Computed values

| Formula | Space group | Functional | Energy of formation [eV per atom] |
|---|---|---|---|
| sodium praseodymium chromium oxide (NaPrCr2O6) | Cmmm | DFT-r2SCAN | -2.52 |
| Ti3Be5 | P4/mmm | DFT-r2SCAN | -0.10 |